[r²SCAN] LuFCl2 (C2/c), at 4 GPa (remark: without LO-TO splitting): highest zone-center phonon frequency = 515 cm⁻¹
[GGA-PBEsol] monoclinic SrZrAs2O8 (C2/m), under 8 GPa pressure (remark: without LO-TO splitting): highest zone-center phonon frequency = 929 cm⁻¹